Task: estimate the rev-vdW-DF2 result for the (110) face of ZrTiPdIn (P4mm) (8.5 Å film).
Answer: mean density of states in a window of roughly ±0.2 eV centred on EF 1.132 states/eV per atom

Task: estimate the GGA-PBEsol result for the (010) face of LiCNS (Pnma) (5.4 Å film) (remark: doubtful: the cells may differ in a second way, such as a distortion that only some of them made, so their differences needn't come from the stated change).
Answer: ionization potential (IP) 6.51 eV